Computed values

Formula  Space group  Case  Theory  Remark  Result
Ru₃GaGe₂ (ruthenium gallium germanide)  Cmmm  (131) surface, sites: 2  RPA, on RPBE's structures  -  CO adsorption energy E_ads calculated within the random-phase approximation (RPA) -1.58 eV
Na₁₃Nb₄O₁₇ (sodium niobium oxide)  P-1  -  DFT-r2SCAN  the magnetic order is undecided  magnetic moment 0.03 Bohr magnetons per atom
RbHoCdSe₃ (rubidium holmium cadmium selenide)  Cmcm  -  r2SCAN+rVV10  4f moments left out  magnetic moment 0.00 Bohr magnetons per atom
ScGe₂Te₂  R-3m  (0001) surface  DFT-PBEsol  -  work function Φ 5.33 eV
CdS₂ (cadmium sulfide)  Pnnm  (101) surface  r2SCAN+rVV10  -  surface energy γ 0.46 J m⁻²
KTh2ONF4  I-4m2  -  r2SCAN+rVV10  -  theoretical density 7.06 g/cm³; cohesion energy 6.50 eV per atom
Ta₂MoS₆ (tantalum molybdenum sulfide)  P6₃/mcm  -  DFT-r2SCAN  -  magnetic moment 0.00 Bohr magnetons per atom
BaAc₃Cu₂N₄ (barium actinium copper nitride)  Amm2  compare: mixture  DFT (LDA)  -  LDA equilibrium volume 18.60 Å^3/atom; LDA formation energy -0.963 eV per atom